Computed values

[a learned potential (on structures that it relaxed and DFT didn't)] trigonal ordered CaMg0.5Zn0.5AsCl (space group P3m1), ion: Cl, by: vacancy, directions: 1: migration barrier for Cl by vacancies along the easiest path, by a learned potential = 0.81 eV